DFT results

When Re at the Σ11 (332)[1-10] STGB in bcc Mo (Mo substitutional site, 2.5 Å off the boundary plane, 1 solute/0.93 nm²) is calculated with r2SCAN (remark: this method missed its lab check), the solute segregation energy, referenced to a substitutional site in bulk Mo (negative values favour segregation) is -0.13 eV.
When F at the coincidence-site interface joining Mo(110) to TiN(001) (interfacial solute density of one atom per 0.84 nm², 12:10 surface cells in coincidence at 26.2°, TiN side strained by -1.9% and -4.1%) is calculated with PBEsol (remark: not checked against measurements; an idealized interface, with no sites tried inside the TiN), the segregation energy at the preferred site with respect to the substitutional position in bulk Mo (negative = exothermic) is -3.15 eV.